Simulation summary

[r²SCAN] ZrVGe in I4/mmm: theoretical density = 6.94 g/cm3, energy relative to competing phases = -87 meV/atom, cohesive energy = 5.50 eV atom⁻¹, N(E_F) = 0.34 per eV per atom
[r2SCAN+D4] GaTeBr in Pnnm: theoretical density = 4.90 g/cm3, energy relative to competing phases = -48 meV/atom; vs observed: GaTeBr (phase not stated): density = 4.83 g/cm³